With r2SCAN, we obtain for rhombohedral B2 Ga1 O6 Y1 in R-3, #148 a harmonic mean of the directional hole effective masses of 2.191 mₑ, a Hill-averaged shear modulus G_H of 79.87 GPa, a Hill-averaged Young's modulus of 208.5 GPa, an elastic stiffness constant C11 of 352.6 GPa and an elastic stiffness constant C12 of 138.7 GPa.
With LDA, we obtain for BaBiAlS4 in C2/m (remark: doubtful) a harmonic mean of the directional hole effective masses of 1.433 mₑ.
With TM, we obtain for tetragonal C1 S2 in P4_2/mnm, #136 (remark: doubtful) a harmonic mean of the directional hole effective masses of 1.227 mₑ.
Calculations on orthorhombic Nb2 O5 in Pmma, #51 with r2SCAN yield a harmonic mean of the directional hole effective masses of 1.742 mₑ.
Calculations on orthorhombic C4H10N2O4 in Pccn, #56 ((010) plane strained biaxially by +2%, remaining dimensions unchanged) with HSE06+D3(BJ) (remark: doubtful) yield a harmonic mean of the directional hole effective masses of 3.165 mₑ.
Calculations on hexagonal Al1 Ga1 Se2 in P-6m2, #187 with rev-vdW-DF2 yield a harmonic mean of the directional hole effective masses of 0.297 mₑ, a Hill-averaged shear modulus G_H of 18.40 GPa, a Hill-averaged Young's modulus of 45.81 GPa, an elastic stiffness constant C11 of 90.44 GPa and an elastic stiffness constant C12 of 24.40 GPa.
With r2SCAN, we obtain for orthorhombic Cd4 Pb1 S3 Se2 in Imm2, #44 a harmonic mean of the directional hole effective masses of 1.590 mₑ.
With PBEsol+D3(BJ), we obtain for rhombohedral Bi1 Ga1 Mg2 O6 in R3, #146 a harmonic mean of the directional hole effective masses of 1.964 mₑ.
With N12, we obtain for orthorhombic Ge1 O8 Si1 Zr2 in Pmma, #51 a harmonic mean of the directional hole effective masses of 1.987 mₑ.
Calculations on orthorhombic N in Immm, #71 (P = 6 GPa) with r2SCAN (remark: doubtful) yield a harmonic mean of the directional hole effective masses of 2.990 mₑ.
With optB88-vdW, we obtain for 1T-HfSe2 in P-3m1, #164 (under uniaxial strain of -1.5% in the [0001] direction) a harmonic mean of the directional hole effective masses of 0.417 mₑ, a strain energy per atom of 0.743 meV per atom and a uniaxial stress (+ tensile, − compressive) of -0.643 GPa.
With r2SCAN, we obtain for rhombohedral F3 Hg1 Na1 in R3c, #161 (remark: doubtful) a harmonic mean of the directional hole effective masses of 3.065 mₑ.